Simulation summary

With non-spin-polarized r²SCAN+rVV10//rev-vdW-DF2, we obtain for the reaction Al(Me-amd)(CH3)* → Al(CH3)* + Me-amd* on NiAl(100) (Me-amd: N,N'-dimethylacetamidinate) (remark: the same calculation in rev-vdW-DF2 missed its lab check; these minima needn't be the lowest) a ΔE‡_fwd relative to the local minimum adjoining the TS on the reactant side of 0.015 eV and a reverse E<sub>a</sub> from the product-side minimum next to the TS of 1.054 eV.

With non-spin-polarized r²SCAN+rVV10//rev-vdW-DF2, we obtain for the Si-transfer step from adsorbed SiHSi to the Rh(100) surface, SiHSi* → SiH* + Si* (remark: the same calculation in rev-vdW-DF2 missed its lab check; these minima needn't be the lowest) a ΔE‡_fwd relative to the local minimum adjoining the TS on the reactant side of 1.145 eV and a reverse E<sub>a</sub> from the product-side minimum next to the TS of 1.280 eV.